DFT-PBEsol gives In3Al2P2As3 (Imm2) a longitudinal sound velocity vl (polycrystalline) of 4.923 km/s, a S-wave velocity of the polycrystalline material of 2.695 km/s and a ΘD (elastic) of 306.7 K.
PET-OMat-S (machine-learned potential) predicts that Al₇BSb₈ (#44) has a longitudinal sound velocity vl (polycrystalline) of 4.262 km/s, a S-wave velocity of the polycrystalline material of 2.200 km/s and a ΘD (elastic) of 235.5 K.
DFT-PBEsol gives K4NaLiB2P4 (Cm) a longitudinal sound velocity vl (polycrystalline) of 4.454 km/s, a S-wave velocity of the polycrystalline material of 2.356 km/s and a ΘD (elastic) of 267.9 K.
DFT-PBEsol gives Pt₅Ni₄ (#12) a longitudinal sound velocity vl (polycrystalline) of 4.687 km/s, a S-wave velocity of the polycrystalline material of 2.302 km/s and a ΘD (elastic) of 326.1 K.
DFT-PBEsol predicts that Zn₂Si₂PSb₂As (#5) has a longitudinal sound velocity vl (polycrystalline) of 4.985 km/s, a S-wave velocity of the polycrystalline material of 2.830 km/s and a ΘD (elastic) of 327.4 K.
PET-OMat-S (machine-learned potential) gives ZrIrCuAl (#216) a longitudinal sound velocity vl (polycrystalline) of 4.425 km/s, a S-wave velocity of the polycrystalline material of 1.601 km/s and a ΘD (elastic) of 216.0 K.
DFT-PBEsol predicts that TiV3Ru8Ni4 (I4/mmm) has a longitudinal sound velocity vl (polycrystalline) of 6.677 km/s, a S-wave velocity of the polycrystalline material of 3.638 km/s and a ΘD (elastic) of 520.0 K.
DFT-PBEsol predicts that MgCdSc₃Ag (#139) has a longitudinal sound velocity vl (polycrystalline) of 4.877 km/s, a S-wave velocity of the polycrystalline material of 2.704 km/s and a ΘD (elastic) of 325.8 K.
DFT-HSE06 predicts that TiNbRh₆In₄ (#139) has a longitudinal sound velocity vl (polycrystalline) of 5.027 km/s, a S-wave velocity of the polycrystalline material of 2.492 km/s and a ΘD (elastic) of 329.1 K.
DFT-PBEsol gives YSc₃GeBiTe₂ (#6) a longitudinal sound velocity vl (polycrystalline) of 4.378 km/s, a S-wave velocity of the polycrystalline material of 2.509 km/s and a ΘD (elastic) of 283.8 K.
GFN1-xTB (tight binding) predicts that Al₄GaNP₄ (#44) has a longitudinal sound velocity vl (polycrystalline) of 6.785 km/s, a S-wave velocity of the polycrystalline material of 3.789 km/s and a ΘD (elastic) of 464.8 K.